DFT results

* rock-salt YBi (space group Fm-3m), (100) surface: r2SCAN+D4 electron work function 3.9 eV
* TiP-type HfAs: r2SCAN+rVV10 ΔEf -1.2 eV/atom